## CuPSe (Pnma)
r²SCAN results
remark: without LO-TO splitting
highest zone-center phonon: 416 cm⁻¹

## rhombohedral NiScF6 (nickel scandium fluoride) (R-3)
r2SCAN+U results
remark: without LO-TO splitting
highest zone-center phonon: 625 cm⁻¹

## hexagonal Lu3(SeO3)4F (P63)
r²SCAN results
remark: without LO-TO splitting
highest zone-center phonon: 890 cm⁻¹

## monoclinic Ba3MoO6 (barium molybdenum oxide) (P21/c)
r²SCAN results
remark: without LO-TO splitting
highest zone-center phonon: 754 cm⁻¹